Calculated properties

We ran r²SCAN on Ti replacing Cu at the (112)[1-10] STGB in θ-CuAl2 (substitutional at the most compressed Cu site, one solute per 0.83 nm²) (remark: not checked against measurements; the solute relaxes over 1 Å off that site) and found that its segregation energy relative to a substitutional site in bulk CuAl2 (negative = favorable segregation) is -0.06 eV.